Simulation summary

We ran AM05 on rocksalt InN and found that its longitudinal sound velocity v_l (polycrystalline) is 6.065 km s⁻¹, its transverse acoustic velocity v_T in polycrystalline form is 3.458 km s⁻¹ and its Debye temperature from elastic constants is 492.4 K. As measured, InN (wurtzite, P63mc) has a Debye temperature of 660 K (calorimetric, calorimetry).
We ran DFT (LDA) on CdO (Fm-3m) and found that its longitudinal sound velocity v_l (polycrystalline) is 5.202 km s⁻¹, its transverse acoustic velocity v_T in polycrystalline form is 2.423 km s⁻¹ and its Debye temperature from elastic constants is 349.0 K. As measured, it has a Debye temperature of 255 K (NaCl structure, diffraction, neutral-atom scattering factors, X-ray Debye-Waller factors).
When R8 Ge (R-3) is calculated with GFN1-xTB (tight binding), the longitudinal sound velocity v_l (polycrystalline) is 4.426 km s⁻¹, the transverse acoustic velocity v_T in polycrystalline form is 2.520 km s⁻¹ and the Debye temperature from elastic constants is 295.7 K. Experiment gives Ge (Fd-3m) a longitudinal speed of sound of 5.18 km/s (293 K). Experiment gives Ge (cubic, Fd-3m) a transverse speed of sound of 3.2 km/s. Experiment gives Ge (diamond, Fd-3m) a Debye temperature of 360 K (mean value).
We ran DFT (LDA) on CuAu-ordered In0.5Ga0.5Sb (P-4m2) (remark: doubtful: the run may have ended in a false, metastable or unconverged electronic or spin state) and found that its longitudinal sound velocity v_l (polycrystalline) is 3.794 km s⁻¹, its transverse acoustic velocity v_T in polycrystalline form is 2.038 km s⁻¹ and its Debye temperature from elastic constants is 217.2 K.